| Crystal | Space group | Case | Theory | Remark | E$_f$ [eV] |
|---|---|---|---|---|---|
| Mg$_5$Y$_3$ | Cmmm | neutral Mg vacancy defect (Vac$_\text{Mg}$) (site 1 of 3), Y-rich case, periodic cell with 32 atoms | HSE06 | doubtful: it includes the strain energy of another functional's geometry | 1.3 |